Task: estimate the r2SCAN on HSE06 geometries result for As on N's site next to Cd on Ga's site in wurtzite GaN (P63mc) (charge 0, spin 1/2, about Cs symmetry, nucleus: Ga with 4 N at 1.93 to 1.95 Å, 4.93 Å from the atom with the most spin, mean of 2 alike).
Answer: quadrupole coupling eQVzz/h of ⁶⁹Ga -5.59 MHz and net spin on the atom (in its Voronoi cell) 0.004 electrons